* Ba₄AgGe (001) in No. 15, film thickness 9.2 Å: PBEsol surface energy per unit area 0.5 J/m2
* InAu₂Sb (112̄0) in No. 166, film thickness 4.2 Å: HISS (remark: doubtful: it includes the strain energy of another functional's geometry) surface energy per unit area 0.5 J/m2
* Ga₂STe₂ (100) in No. 44, film thickness 6.2 Å: HSEsol+SOC (remark: doubtful: it includes the strain energy of another functional's geometry) surface energy per unit area 0.4 J/m2
* IrNi2Sb6 in P-31m, (11-20) surface, 13.3 Å film: HSE06 (remark: doubtful: it includes the strain energy of another functional's geometry) surface energy per unit area 1.1 J/m2
* V₄Pd₅ (001) in No. 139, film thickness 3.7 Å: MEAM (force field) surface energy per unit area 2.3 J/m2
* ordered Ba₀.₅Sr₀.₅O (112̄0) in No. 187, film thickness 7.3 Å: PBEsol surface energy per unit area 0.7 J/m2
* MgSc2Ni in P4/mmm, (110) surface, 9.0 Å film: r2SCAN surface energy per unit area 1.2 J/m2
* PdNiIn₂ (110) in No. 225, film thickness 6.8 Å: LDA (remark: doubtful: it includes the strain energy of another functional's geometry) surface energy per unit area 1.3 J/m2
* WAlO₄ (100) in No. 65, film thickness 6.3 Å: r²SCAN+SOC surface energy per unit area 1.9 J/m2
* Sn₂Si₃C₄Ge (010) in No. 44, film thickness 5.1 Å: r2SCAN surface energy per unit area 1.5 J/m2
* YAu₃Ga₂ (110) in No. 12, film thickness 8.5 Å: r2SCAN surface energy per unit area 1.1 J/m2
* Sn₄SbP₂ (112̄0) in No. 166, film thickness 10.2 Å: r2SCAN surface energy per unit area 0.4 J/m2